HISS predicts that an O vacancy with added NH near the interface of orthorhombic Hf0.5Zr0.5O2(100) on amorphous SiO2 (d = 0.3 Å from interface 1, in the o-Hf0.5Zr0.5O2 region) (remark: one site in one model; shallow levels aren't counted; the passivant doesn't stay bonded at the defect; the defect moves or rebonds away from this site; includes a wider rearrangement of the stack; a more oxidized form may be more stable; its depth differs with its charge) has a thermodynamically stable charge state at EF = E_VBM of orthorhombic Hf0.5Zr0.5O2 of 6 e and a thermodynamically stable charge state at EF = E_CBM of orthorhombic Hf0.5Zr0.5O2 of -1 e.
RPBE//rev-vdW-DF2 gives SiH4 on Ru/Si-terminated CsCl-type RuSi(110) precovered with 7.2 Cl atoms per square nanometre (A = 0.97 nm²) (remark: the same calculation in rev-vdW-DF2 missed its lab check on clean surfaces; the surface itself rearranges; the layer rearranges into a higher form than its reference, and a lower one may exist) an adsorption energy E_ads (negative = bound) of 0.03 eV.